First-principles data

diamond-cubic germanium, P–vacancy pair (PGe–VGe), at the measured lattice, charge 0, spin 1/2, about Cs symmetry, nucleus: Ge with 3 Ge at 2.46 to 2.48 Å, with the most spin
functional: DD-PBE0 on HSE06 geometries
remark: probably depends on the cell's size; sensitive to the k-mesh
∫(ρ↑ − ρ↓) dV over the atom's Voronoi cell: 0.253 electrons

amorphous gallium zinc oxide with an atomic Ga:Zn ratio of 5:1, O atom (bonded to 2 Ga and 1 Zn; 3.99 Å from the defect) at an O vacancy (charge +2; the missing O was bonded to 3 Ga and 1 Zn; nearest metals Ga at 1.9 Å, Ga at 2.3 Å, Zn at 2.5 Å, Ga at 2.8 Å and Ga at 3.0 Å)
functional: r2SCAN
remark: not checked against measurements; a learned potential made the glass; includes a lasting rearrangement of the glass; without the cell's charged background, about 0.2 eV higher per unit of positive charge; with the core hole its sign may differ
initial-state O 1s core-level binding energy shift relative to the O average in the defect-free film: 0.20 eV
change in the atom's initial-state O 1s binding energy on introducing the defect: 0.05 eV

ZrSi2 [Cmcm], B migration by the interstitial mechanism, at rest B takes a site of Si and pushes that atom out, at the highest saddle for diffusion within the (010) plane, B next to 2 Si and 1 Zr, host Si displaced off the lattice sites
functional: r2SCAN
Bader charge on B: -1.60 e
B Bader volume: 13.7 Å³

sinoite (disilicon dinitride oxide), Co at the Si position (CoSi), total magnetic moment 4 μB for q = -1 and 3 μB for q = -2
functional: HISS
remark: such barriers missed their lab check, and real ones can be far lower
activation barrier for capture of an electron at charge -1, Marcus model: 2.45 eV

Ru(CH3)Cl3 adsorbed on the Al/Ru-terminated RuAl(110) surface
functional: rev-vdW-DF2
d_min(Ru–Al), adsorbate Ru to surface Al: 2.31 angstrom
minimum Ru-Ru bond length between adsorbate and surface: 2.84 angstrom
d_min(C–Ru), adsorbate C to surface Ru: 2.31 angstrom
d_min(H–Ru), adsorbate H to surface Ru: 1.79 angstrom
d_min(Cl–Ru), adsorbate Cl to surface Ru: 2.37 angstrom
Ru–C bond distance in the adsorbate: 2.07 angstrom

Al6Re [#63], defect pair of an interstitial C atom and a vacant Al site (C_i–Va_Al), Al(8g) vacancy
functional: PBEsol + defect scattering theory
remark: not checked against measurements; only the initial slope, as a whole at.% may add far less
average residual resistivity per at.% over crystal directions, dilute limit: 83.9 μΩ cm per at.%

bond scission of adsorbed CHCHCHCHCHCH that gives CHCHCHCHCCH* and H* on tungsten (110)
functional: r2SCAN+rVV10//rev-vdW-DF2
remark: not checked against measurements
reaction energy at infinite separation of the adsorbed species: -1.09 eV

bare α-Al2O3(1-102), ordered monolayer of the thiol C18H38S (R-SH → RS* + H*, R = octadecyl, H* on a surface anion), 2.74 molecules per nm², 2 per cell
functional: BEEF-vdW on rev-vdW-DF2 geometries
remark: not checked against measurements
reaction energy per molecule relative to the uncoated surface and gas-phase molecules (negative = favorable): -2.14 eV